Ge [Fd-3m], interstitial Na atom at a coherent twin interface on the (111) plane, +1 charge state, referenced to its preferred site in the bulk by PBEsol on rescaled r2SCAN geometries (VASP) (remark: not checked against measurements) -> E_site at d = 0.0 Å from the fault center (next to 6 Ge) -0.518 eV
corundum (Al2O3), Ru in an interstitial position, total magnetization (μB): 1 for q = -1, 0 for q = -2 by DD-r2SCAN (remark: one charge is never the lowest (negative U); such values missed their lab check) -> photon energy of vertical emission on electron capture at charge -1, if radiative 0.56 eV, optical ionization energy (vertical) for electron detrapping from charge -2 4.29 eV, classical (Franck-Condon) emission energy for radiative hole capture at charge -2 5.86 eV, vertical hole photoionization energy of the defect in charge state -1 9.59 eV
H-Si(100) surface (2×1, 1 H on each dimer atom), etch step (*Si)2(*SiH)CH + H(g) → (*Si)2CH2 + *SiH• (H• breaking the C-Si dimer bond, from the C side; C in place of the reacting Si atom), cell area 1.18 nm² by HSE06-D3(BJ)//r2SCAN+rVV10 (remark: not checked against measurements) -> ΔE_rxn from isolated reactants to product -2.07 eV
aqueous-phase ligand exchange between [Ti(OH)4(H2O)2] and CH2O2 yielding [TiO(CHO2)(OH)(H2O)3] + H2O, ligand, in any protonation state: formate by PBE0-D3(BJ)/SMD//B3LYP-D4 with 12 explicit outer waters (remark: not checked against measurements, and ωB97M-V/SMD's mean absolute error on binding constants is 1.8 log units) -> log10(Keq) at T = 25 °C 7.4
Si3N4 on Si(111), model's 2 Si atoms bonded to three Si and one H in the Si in a stack by PBEsol on HSE06 geometries (remark: atoms' shifts narrowly missed their lab check; one small model of the interface; the frozen core made Si's shifts 12% too large in test molecules) -> mean initial-state Si 2p binding energy shift relative to the average in the Si interior -0.12 eV, lowest initial-state contribution to the Si 2p chemical shift from the mean peak position inside the silicon -0.19 eV, maximum initial-state contribution to the Si 2p binding-energy shift relative to the average line in the Si interior -0.06 eV
the gas-phase reaction H2O + Si(OH)3(Si(OH)3) → SiH(OH)3 + Si(OH)4, second reactant: a molecular model of an oxygen vacancy, which is an Si-Si bond; surface modeled: silica by transition-state theory with Eckart tunneling on CCSD(T)//ωB97X-D3(BJ) (remark: not checked against measurements) -> log10 of the bimolecular rate constant in cm³/(molecule·s) at 100 °C (high-pressure limit) -33.1, log10 of the bimolecular rate constant in cm³/(molecule·s) at 200 °C (high-pressure limit) -29.1, log10 of the bimolecular rate constant in cm³/(molecule·s) at 300 °C (high-pressure limit) -26.5, log10 of the bimolecular rate constant in cm³/(molecule·s) at 400 °C (high-pressure limit) -24.6
unsupported 6-cation-layer (010) slab cleaved from ferroelectric o-ZrO2 (Pca21), polar direction c, at the film's own equilibrium in-plane lattice, areas of the bulk-truncated cell, no surface passivation by r2SCAN+rVV10 (remark: not checked against measurements) -> interlayer spacing between cation layers 1 and 2 (numbered from the surface, averaged over both faces) 2.273 Å, interlayer spacing between cation layers 2 and 3 (numbered from the surface, averaged over both faces) 2.712 Å, interlayer spacing between cation layers 3 and 4 (numbered from the surface, averaged over both faces) 2.337 Å
a free-standing (111) film of 5 cation layers cut from polar orthorhombic (Pca21) HfO2, polar axis c, with 4 × (O replaced by NH) on each face per 45 Å² cell by r2SCAN+rVV10 (remark: not checked against measurements) -> cation interlayer relaxation Δd_1,2 vs. bulk (counted from the P+ surface) -0.3 %, cation interlayer relaxation Δd_2,3 vs. bulk (counted from the P+ surface) 0.9 %, cation interlayer relaxation Δd_3,4 vs. bulk (counted from the P+ surface) 0.7 %, cation interlayer relaxation Δd_4,5 vs. bulk (counted from the P+ surface) -1.5 %